DFT results

compound; symmetry; theory; result
C₁₄H₁₄N₂O₅; P-1, #2; r2SCAN+rVV10; calculated direct gap Eg^dir 2.59 eV
BaCoGa₂; Cmcm, #63; r²SCAN; "Co quadrupolar coupling constant CQ (absolute value) 24.7 MHz; highest NQR transition frequency for Co 5.04 MHz; Ga-site Vzz 6.39 ×10²¹ V/m²; η of the EFG at Ga 0.50; Ga quadrupolar coupling constant CQ (absolute value) 26.4 MHz; highest NQR transition frequency for Ga 13.8 MHz"
Na₂RaCoV₂O₈; P-3, #147; r2SCAN+U; "electron occupation of the 3d subshell per cobalt atom 7.1; occupied Co 3d band centre relative to the VBM -2.53 eV; electron occupation of the 3d subshell per vanadium atom 3.0; occupied V 3d band centre relative to the VBM -3.67 eV; electron occupation of the 2p subshell per oxygen atom 5.0; occupied O 2p band centre relative to the VBM -2.72 eV"
CoNi₂; Cm, #8; r²SCAN; formation energy per atom 0.02 eV/atom
Ba₇H₁₂Cl₂; P-6, #174; r2SCAN shifted to the HSE06 gap; "n(E ⊥ c) at 589 nm 1.96; n (E ∥ c, λ = 589 nm) 1.93"
Rh₃InPbS₂; R-3m, #166; r²SCAN; "spectral reflectance R(λ) at 450 nm 37 %; spectral reflectance R(λ) at 550 nm 45 %; spectral reflectance R(λ) at 633 nm 56 %; spectral reflectance R(λ) at 650 nm 58 %"
YAl₂N₃; Cmc2₁, #36; r²SCAN; splitting of the top two valence bands 0.02 eV
Na₄PrPu₃S₈; R-3m, #166; r2SCAN shifted to the HSE06 gap; "long-wavelength limit of the optical refractive index n∞ 2.27; high-frequency relative permittivity 5.14; index of refraction n for 589 nm light 2.46; long-wavelength refractive-index anisotropy 0.251; 589 nm birefringence 0.396; absorption threshold for vertical transitions at α = 1 μm⁻¹ 2.33 eV"